{"compound": "RuCuTi2", "space_group": "Fm-3m", "method": "PBEsol", "V/N [Å3/atom]": 14}
{"compound": "Br2HfS2", "space_group": "P-1", "method": "LDA", "remark": "doubtful: it includes the strain energy of another functional's geometry", "formation energy from the elements [eV atom⁻¹]": -1.4}
{"compound": "K2Nb3O9Rb", "space_group": "P3m1", "method": "v2-sregTM", "average electron effective mass [m₀]": 0.87}
{"compound": "Ni8Re", "space_group": "I4/mmm", "method": "HSE06", "calculated electronic band gap [eV]": 0.0}
{"compound": "HfTi2Zn", "space_group": "I4/mmm", "method": "vdW-DF2", "V/N [Å3/atom]": 18}
{"compound": "Zn3S2Se", "space_group": "R3m", "method": "HSE06", "calculated electronic band gap [eV]": 2.6}
{"compound": "AgSeTl", "space_group": "Pnma", "system": "(010) in-plane biaxial strain of -1.6%", "method": "r2SCAN", "lowest ω_opt(Γ) (< 0 if imaginary) [1/cm]": 22.29}
{"compound": "CdHgS2", "space_group": "I-42d", "method": "Stillinger-Weber (force field)", "V/N [Å3/atom]": 25}
{"compound": "Ca4Cd", "space_group": "I4/m", "method": "PBEsol", "bulk modulus K [GPa]": 22}
{"compound": "Al2La4O", "space_group": "I4/mmm", "method": "PBEsol", "DOS near E_F (about ±0.2 eV) [states/eV per atom]": 0.960, "G_VRH [GPa]": 13.33, "Young's modulus E in the Hill approximation [GPa]": 37.07, "C11 [GPa]": 113.0, "C12 [GPa]": 33.87, "C13 [GPa]": 38.46}
{"compound": "BiGa2Sr", "space_group": "P4/mmm", "method": "PET-MAD-S 1.6 (machine-learned potential)", "remark": "without LO-TO splitting", "ω_max(Γ) [1/cm]": 148}
{"compound": "MgCdHg2S4", "space_group": "Pm", "method": "HSE06", "remark": "without LO-TO splitting", "ω_max(Γ) [1/cm]": 330}
{"compound": "HgZn3STe3", "space_group": "P3m1", "system": "+2.4% biaxial strain in the (10-10) plane", "method": "HSE06", "calculated direct gap E_g,dir [eV]": 0.349, "total energy per atom referenced to zero strain [meV atom⁻¹]": 8.900, "⟨σ_∥⟩ (tension positive) [GPa]": 2.076}
{"compound": "AgCa4Pd4Zn", "space_group": "C2/m", "method": "r2SCAN", "DOS near E_F (about ±0.4 eV) [states/eV per atom]": 0.361, "maximum phonon frequency at Γ (simulation cell) [1/cm]": 221.7, "mixing enthalpy with respect to Immm Ca2Pd2Zn and Immm Ca2Pd2Ag [meV atom⁻¹]": -5.002}
{"compound": "CdS2Se2Zn3", "space_group": "Amm2", "method": "r²SCAN+rVV10", "directional harmonic mean hole mass ⟨1/m_h*⟩⁻¹ [m₀]": 0.365}
{"compound": "Co6MoW", "space_group": "Cmmm", "method": "r2SCAN", "remark": "doubtful", "V/N [Å3/atom]": 11}
{"compound": "Hg3S2Te2Zn", "space_group": "R3m", "method": "PET-MAD-S 1.6 (machine-learned potential)", "lowest ω_opt(Γ) (< 0 if imaginary) [1/cm]": 18.08}
{"compound": "BaSc2SrTe6", "space_group": "Cm", "method": "r2SCAN", "G_VRH [GPa]": 12.32, "Young's modulus E in the Hill approximation [GPa]": 32.01, "maximum phonon frequency at Γ (simulation cell) [1/cm]": 216.0, "mixing enthalpy with respect to C2/m BaScTe3 and C2/m SrScTe3 [meV atom⁻¹]": 1.673, "ν_H": 0.300, "polycrystalline longitudinal sound velocity [km s⁻¹]": 3.014}
{"compound": "AlScSe3SrTe", "space_group": "Aem2", "method": "HSE06", "calculated electronic band gap [eV]": 2.9}
{"compound": "As3In4P", "space_group": "Cm", "method": "LDA", "V/N [Å3/atom]": 27}
{"compound": "Ba4Zn4SiGePb2", "space_group": "Imm2", "method": "PBEsol", "bulk modulus K [GPa]": 41}
{"compound": "AuScSe2", "space_group": "P-3m1", "method": "HSE06", "formation energy from the elements [eV atom⁻¹]": -1.1}
{"compound": "CdSiN2", "space_group": "I-4m2", "system": "on the lattice of CdCN2", "method": "LDA", "DOS near E_F (about ±0.2 eV) [states/eV per atom]": 0.087}
{"compound": "AlGaN4Sc2", "space_group": "C2/m", "method": "HSE06", "remark": "without LO-TO splitting", "ω_max(Γ) [1/cm]": 693}